Computed values

| Crystal | Space group | Case | Functional | Remark | Result |
|---|---|---|---|---|---|
| monoclinic CoSi2Zr2 | C2/m | -3% uniaxial deformation along [100], cell otherwise fixed | PET-OMat-S (machine-learned potential) | - | energy relative to the unstrained structure 12.83 meV/atom; uniaxial stress (+ tensile, − compressive) -8.837 GPa |
| orthorhombic ordered Ge0.25Si0.75 | Pmmn | +1.5% biaxial strain parallel to (001) | MACE-MPA-0 (machine-learned potential) | - | energy relative to the unstrained structure 3.610 meV/atom; mean in-plane stress (negative in compression) 1.812 GPa |
| Al2CO | P-4m2 | +4.5% biaxial strain in the (001) plane | MACE-MPA-0 (machine-learned potential) | - | energy relative to the unstrained structure 37.85 meV/atom; mean in-plane stress (negative in compression) 10.84 GPa |
| monoclinic Ba2O5Y2 | C2/m | -4.5% uniaxial deformation along [100] | MACE-MPA-0 (machine-learned potential) | - | energy relative to the unstrained structure 12.29 meV/atom; uniaxial stress (+ tensile, − compressive) -4.875 GPa |
| monoclinic GaInS2Se | Cm | +1.5% biaxial strain parallel to (001) | MACE-MPA-0 (machine-learned potential) | - | energy relative to the unstrained structure 1.958 meV/atom; mean in-plane stress (negative in compression) 0.784 GPa |
| monoclinic AlAs2GaIn2Sb2 | Pm | +1.5% biaxial strain parallel to (001) | LDA | - | energy relative to the unstrained structure 3.817 meV/atom; mean in-plane stress (negative in compression) 1.546 GPa |
| rhombohedral Al3In2P4Sb | R3m | -1% biaxial strain parallel to (11-20) | r²SCAN | - | energy relative to the unstrained structure 2.241 meV/atom; mean in-plane stress (negative in compression) -1.502 GPa |
| full-Heusler HfPd2Sn | - | -0.8% biaxial strain parallel to (001) | SevenNet-l3i5 (machine-learned potential) | - | energy relative to the unstrained structure -0.169 meV/atom; mean in-plane stress (negative in compression) 0.182 GPa |
| orthorhombic Nb | Fddd | (010) biaxial strain, ε∥ = +1.5%, ε⊥ = 0 | GFN1-xTB (tight binding) | doubtful: it relaxed to a cell whose proportions differ from the given one's by over 8% | energy relative to the unstrained structure 7.015 meV/atom; mean in-plane stress (negative in compression) 3.219 GPa |
| zinc-blende GaAs | F-43m | +2.25% shear strain between [001] and [110] | GGA-PBEsol | - | energy relative to the unstrained structure 1.969 meV/atom; shear stress τ 1.238 GPa |
| LiCdInSe3 | Cm | +2.4% biaxial strain in the (001) plane, other dimensions held | LDA | - | energy relative to the unstrained structure 7.947 meV/atom; mean in-plane stress (negative in compression) 2.047 GPa |
| monoclinic MoSSe | Cm | +0.75% biaxial strain parallel to (100) | rVV10 | - | energy relative to the unstrained structure 1.511 meV/atom; mean in-plane stress (negative in compression) 1.610 GPa |
| Cd2Hg2ZnS5 | R3m | -1.5% biaxial strain in the (0001) plane | r2SCAN+D4 | - | energy relative to the unstrained structure 3.242 meV/atom; mean in-plane stress (negative in compression) -1.438 GPa |
| 3R-AgGaO2 | - | (0001) biaxial strain, ε∥ = -3%, ε⊥ = 0 | PET-OMAD-S (machine-learned potential) | - | energy relative to the unstrained structure 23.36 meV/atom; mean in-plane stress (negative in compression) -11.24 GPa |
| rhombohedral KNbO3 | R3m | +1.5% uniaxial deformation along [1-100], cell otherwise fixed | TM | - | energy relative to the unstrained structure 1.700 meV/atom; uniaxial stress (+ tensile, − compressive) 3.220 GPa |
| brookite O2Ti | Pbca | -0.8% uniaxial deformation along [001] | r²SCAN | - | energy relative to the unstrained structure 0.440 meV/atom; uniaxial stress (+ tensile, − compressive) -1.773 GPa |